Simulation summary

Formula, Method, Remark, Diffusion barrier of the Ir_RhV_Rh pair along [001] [eV]
Ir diffusion within the Σ5 symmetric tilt grain boundary with (210) boundary plane and [001] tilt axis in fcc Rh, RPBE, the same calculation in r2SCAN missed its lab check; may depend on the cell's width, 1.20